Computed values

formula & space group & method & result \\
\hline
Ba2Pd4Sn3 & Cmce & r²SCAN & number of 5p electrons per tin atom in filled states 2.9; centroid of the occupied Sn 5p PDOS (E_F = 0) -2.63 eV \\
SrMg2In3 & P63/mmc & r²SCAN & number of 5s electrons per indium atom in filled states 1.5; centroid of the occupied In 5s PDOS (E_F = 0) -5.23 eV; number of 5p electrons per indium atom in filled states 2.7; centroid of the occupied In 5p PDOS (E_F = 0) -2.29 eV \\